According to HSE06 on r2SCAN geometries, C-doped SiGe (F-43m, 6.25% of Ge sites substituted, 1.5×10²¹ cm⁻³) (atomically ordered alloy, neutral dopants on a regular lattice, r2SCAN cell of the dopant-free crystal, SOC off) (remark: not checked against measurements) has a host-band free-carrier count per dopant of 0.00 and a theoretical undoped host band gap of 1.091 eV.
According to scalar-relativistic r2SCAN, a pair of neutral Mg and Pd atoms in vacuum (lowest-energy state found, ratio of the interatomic potential to the unscreened nuclear repulsion) (remark: not checked against measurements) has a screening function at an interatomic distance of 1.8 Å of 7.8e-05, a screening function at an interatomic distance of 2 Å of -0.000309 and a screening function at an interatomic distance of 2.2 Å of -0.000483.